First-principles data

At the PET-OMAD-S+D3(BJ) (machine-learned potential) level, trigonal CaHgZnS3 [P3m1] shows a cell volume per atom of 23.8 A^3/atom.